Computed values

r2SCAN gives Cd substituting for Mn in AlB2-type MnB2 (P6/mmm) (1 in 8) (remark: doubtful) a substitution energy of 4.94 eV.
rev-vdW-DF2 gives Te substituting for Se (next to 3 Mo) in NbMo₃S₄Se₄ (Pmm2) (substitution level 1/8) (remark: doubtful: it includes the strain energy of another functional's geometry) a substitution energy of 0.59 eV.